DFT results

crystal, space group, case, method, remark, result
Sr3SiO, #62, "(001) biaxial strain, ε = +1.2%", r2SCAN, -, longest Si–X distance (X = first-shell neighbor) 3.561 Å; out-of-plane strain ε⊥ for the (001) orientation -0.756 %
BaSiO3, #19, -, r2SCAN, -, longest Si–X distance (X = first-shell neighbor) 1.667 Å
RuCo2GeSi2, #38, -, PBEsol, -, longest Si–X distance (X = first-shell neighbor) 2.884 Å
CSi5, C222, +3% biaxial strain in the (010) plane, r2SCAN, -, longest Si–X distance (X = first-shell neighbor) 2.365 Å; out-of-plane strain ε⊥ for the (010) orientation -2.256 %
In2Si2O7, C2/m, -1.6% uniaxial strain along [001], HSE06, -, longest Si–X distance (X = first-shell neighbor) 1.631 Å; mean lateral strain ε_lat 0.554 %
Zr2PtNiSi4, #36, "(001) biaxial strain, ε = +1.5%", r2SCAN, -, longest Si–X distance (X = first-shell neighbor) 3.072 Å; out-of-plane strain ε⊥ for the (001) orientation -1.322 %
SiSe2, #72, under 4 GPa, HSE06+D3, -, longest Si–X distance (X = first-shell neighbor) 2.258 Å; relative change in volume ΔV/V0 -20.85 %
Bi2Si2O7, #12, "(001) biaxial strain, ε = -0.5%", HSE06, -, longest Si–X distance (X = first-shell neighbor) 1.644 Å; out-of-plane strain ε⊥ for the (001) orientation 0.601 %
TaNbNi2Si2, Pmn21, at 16 GPa, r2SCAN, -, longest Si–X distance (X = first-shell neighbor) 2.600 Å; relative change in volume ΔV/V0 -5.936 %
Si5C2Sn3, #8, -1% uniaxial deformation along [010], r2SCAN, -, longest Si–X distance (X = first-shell neighbor) 2.751 Å; mean lateral strain ε_lat 0.240 %
FeSi, #14, +0.8% uniaxial deformation along [100], r2SCAN, -, longest Si–X distance (X = first-shell neighbor) 2.774 Å; mean lateral strain ε_lat -0.228 %
PdSiSe3, #12, +2% uniaxial deformation along [100], r²SCAN+rVV10, -, longest Si–X distance (X = first-shell neighbor) 2.305 Å
TiIrSi, #62, under 10 GPa, r2SCAN, -, longest Si–X distance (X = first-shell neighbor) 2.681 Å; relative change in volume ΔV/V0 -3.991 %
Co3RuNi4Si4, #2, -, r2SCAN, -, longest Si–X distance (X = first-shell neighbor) 2.842 Å
HfSi4C4Sn, Cm, +1.5% biaxial strain in the (001) plane, r2SCAN, -, longest Si–X distance (X = first-shell neighbor) 1.951 Å; out-of-plane strain ε⊥ for the (001) orientation -1.008 %
Zr2TiCo2Si3, #36, "(001) biaxial strain, ε = +2%", r2SCAN, -, longest Si–X distance (X = first-shell neighbor) 3.047 Å; out-of-plane strain ε⊥ for the (001) orientation -1.131 %
orthorhombic MnCoSi, Pnma, +1% uniaxial strain along [010], r2SCAN, -, longest Si–X distance (X = first-shell neighbor) 2.569 Å; mean lateral strain ε_lat -0.290 %
VNiSi, #62, +1.2% uniaxial deformation along [001], r2SCAN, -, longest Si–X distance (X = first-shell neighbor) 2.547 Å; mean lateral strain ε_lat -0.415 %
Sn3Si5C6Ge2, P3m1, "+1.6% biaxial strain in the (0001) plane, other dimensions held", r²SCAN+rVV10, doubtful: a label or description may not fit the structure that was computed, longest Si–X distance (X = first-shell neighbor) 2.026 Å
PbSiGe2, #25, "(001) biaxial strain, ε = -1.5%", r2SCAN, -, longest Si–X distance (X = first-shell neighbor) 2.639 Å; out-of-plane strain ε⊥ for the (001) orientation 1.263 %
beta-ZrSi, -, +0.75% uniaxial deformation along [100], r2SCAN, -, longest Si–X distance (X = first-shell neighbor) 2.923 Å; mean lateral strain ε_lat -0.198 %
H-type La2Si2O7, P-1, -1.5% uniaxial strain along [010], r2SCAN, -, longest Si–X distance (X = first-shell neighbor) 1.668 Å; mean lateral strain ε_lat 0.217 %
CoPdNi2Si4, #6, "(001) biaxial strain, ε = +3%", r2SCAN, -, longest Si–X distance (X = first-shell neighbor) 2.863 Å; out-of-plane strain ε⊥ for the (001) orientation -2.588 %
Cu6SiGe, #25, -3% uniaxial deformation along [100], r2SCAN, -, longest Si–X distance (X = first-shell neighbor) 2.663 Å; mean lateral strain ε_lat 1.132 %
ZnSiO3, #72, +2% uniaxial deformation along [001], r2SCAN, -, longest Si–X distance (X = first-shell neighbor) 1.635 Å; mean lateral strain ε_lat -1.015 %
La2SiO5, #15, "(001) biaxial strain, ε = +1.5%", r2SCAN, -, longest Si–X distance (X = first-shell neighbor) 1.654 Å; out-of-plane strain ε⊥ for the (001) orientation -1.155 %
Ba3Ge2Si2, Immm, at 3 GPa, r2SCAN, -, longest Si–X distance (X = first-shell neighbor) 2.446 Å; relative change in volume ΔV/V0 -6.188 %
Ge3Si3C2, #25, -2.4% uniaxial deformation along [001], r2SCAN, -, longest Si–X distance (X = first-shell neighbor) 2.307 Å; mean lateral strain ε_lat 0.689 %
RuCoNiSi6, #44, under 3 GPa, r2SCAN, -, longest Si–X distance (X = first-shell neighbor) 2.894 Å; relative change in volume ΔV/V0 -1.488 %
Y2Al3Si2, #12, "(100) biaxial strain, ε = -3.6%", r2SCAN, -, longest Si–X distance (X = first-shell neighbor) 2.978 Å; out-of-plane strain ε⊥ for the (100) orientation 1.915 %
TiSi, Cmmm, -, r2SCAN, -, longest Si–X distance (X = first-shell neighbor) 2.809 Å
Ir2Ni2Ge3Si, #6, "(010) biaxial strain, ε = +3%", r2SCAN, -, longest Si–X distance (X = first-shell neighbor) 2.525 Å; out-of-plane strain ε⊥ for the (010) orientation -3.959 %